Calculated properties

crystal  case  functional  remark  result
one iridium atom incorporated on the nickel sublattice of NiSi at 0.3 Å below the Ni/Si-terminated (111) face  axes b < a < c  rev-vdW-DF2  this method missed its lab check on pure metals  ΔE for host + Ir(s) → host with Ir replacing one Ni + Ni(s, ferromagnetic) -0.46 eV; energy of segregation from the corresponding site 4.0 Å deep to this site (negative if favorable) -0.20 eV
Sn_Al in γ-TiAl(110) (Al termination, depth 2.7 Å)  indices of the four-atom cell  BEEF-vdW on rescaled rev-vdW-DF2 geometries  the same calculation in rev-vdW-DF2 missed its lab check on pure metals  E_sub (Sn replacing Al, solid α-Sn and solid Al references) 0.45 eV; energy of segregation from the corresponding site 5.5 Å deep to this site (negative if favorable) 0.00 eV
B atom occupying an Ti site in amorphous Ti42C17N41  mean over sites  PBEsol on r2SCAN geometries  not checked against measurements; a learned potential made the glass  substitutional formation energy referenced to bulk B and bulk Ti 2.77 eV
Ti(0001) with one top-layer Ti atom replaced by Hf  -  RPBE on rescaled rev-vdW-DF2 geometries  the same calculation in rev-vdW-DF2 missed its lab check on pure metals; magnetic, but relaxed without spin  ΔE_sub (Hf from Hf(s), Ti to Ti(s)) 0.01 eV
S in place of one Cu atom 1.8 Å below the Cu(100) surface  -  rev-vdW-DF2  this method missed its lab check on pure metals; metastable, as the impurity lies over 1 eV lower away from the site  formation energy of substitutional S on the Cu site relative to H2S(g) − H2(g) and Cu(s) 0.63 eV; energy of segregation from the corresponding site 5.4 Å deep to this site (negative if favorable) 0.14 eV
N substituting for one Si atom at a depth of 3.1 Å in Si-terminated C54 TiSi2(111)  axes a < b < c, N relaxes off the site  RPBE on rescaled rev-vdW-DF2 geometries  the same calculation in rev-vdW-DF2 missed its lab check on pure metals; the clean surface is partly reconstructed; a host atom moved far off its site  E_form(N_Si) with respect to NH3(g) − 3/2 H2(g) and solid Si 2.68 eV
Mo in place of one Al atom 1.1 Å below the Al-terminated Al3Ta(110) surface  -  r2SCAN+rVV10 on rescaled rev-vdW-DF2 geometries  the same calculation in rev-vdW-DF2 missed its lab check on pure metals  ΔE_sub (Mo from Mo(s), Al to Al(s)) 1.16 eV; energy of segregation from the corresponding site 4.0 Å deep to this site (negative if favorable) -0.38 eV
Ga_W defect 1.5 Å below the W(100) surface  -  RPBE on rescaled rev-vdW-DF2 geometries  the same calculation in rev-vdW-DF2 missed its lab check on pure metals  E_form(Ga_W) with respect to GaH3(g) − 3/2 H2(g) and solid W -0.20 eV; energy of segregation from the corresponding site 4.6 Å deep to this site (negative if favorable) -0.16 eV
As substituting for one Mo atom at a depth of 0.6 Å in Si-terminated Mo3Si(110)  As relaxes off the site  RPBE on rescaled rev-vdW-DF2 geometries  the same calculation in rev-vdW-DF2 missed its lab check on pure metals  E_form(As_Mo) with respect to AsH3(g) − 3/2 H2(g) and solid Mo 0.25 eV; energy of segregation from the corresponding site 4.1 Å deep to this site (negative if favorable) -1.17 eV
Ag in place of one Mo atom 0.7 Å below the stepped Mo(321) surface  -  BEEF-vdW on rescaled rev-vdW-DF2 geometries  the same calculation in rev-vdW-DF2 missed its lab check on pure metals  ΔE_sub (Ag from Ag(s), Mo to Mo(s)) 0.42 eV; energy of segregation from the corresponding site 4.0 Å deep to this site (negative if favorable) -1.55 eV
H in place of one Si atom in the top plane of the Si-terminated CoSi2(111) surface  H sits at the side of the vacancy, whose formation is included  rev-vdW-DF2  this method missed its lab check on pure metals; the thin clean slab is slightly more stable with its upper planes slid; metastable, as the impurity lies lower away from the site  substitution energy (H taken from gaseous ½ H2, Si returned to solid Si) 1.45 eV; energy of segregation from the corresponding site 6.1 Å deep to this site (negative if favorable) -0.69 eV
W substituting for one Ti atom at a depth of 1.3 Å in Al-terminated Al3Ti(110)  -  RPBE on rescaled rev-vdW-DF2 geometries  the same calculation in rev-vdW-DF2 missed its lab check on pure metals  ΔE_sub (W from W(s), Ti to Ti(s)) 0.58 eV; energy of segregation from the corresponding site 4.0 Å deep to this site (negative if favorable) -0.09 eV